DFT results

the intermetallic PdNi₆ (112̄0) surface in #166 (6.3 Å film) was studied in LDA, where its electron work function equals 4.69 eV.
Within r2SCAN, the (110) surface of cadmium sulfide (CdS) in #136 (7.5 Å film) is found to have an electron work function of 4.84 eV. In the lab, CdS (P63mc) shows a work function of 5.01 eV.
Within BEEF-vdW, the (110) surface of magnesium ruthenium rhodium silicide (MgRuRhSi) in #216 (12.6 Å film) is found to have an electron work function of 4.54 eV.
Within PBEsol, a (100) film of Rh6CoPt2 (about 11 Å thick (on the ordered crystal's own axes), with Ir for the outermost Rh) is found to have an electron work function of 5.22 eV.
Within HSE06, the (101) surface of MgHf4Zr5 in P4/mmm (9.3 Å film) is found to have an electron work function of 3.35 eV.
The (110) surface of Sc2CoIn in P4/mmm (6.7 Å film) was studied in r2SCAN, where its electron work function equals 4.03 eV.
A film with its surfaces parallel to the (112̄0) planes of intermetallic MgSc₂Au₄In (about 12 Å thick ({110} on the underlying cubic axes), with Sn for the outermost In) was studied in optB88-vdW, where its electron work function equals 4.29 eV.
Within PBEsol, a 2D slab of zirconium vanadium telluride (Zr₂VTe₆) is found to have an electron work function of 4.91 eV.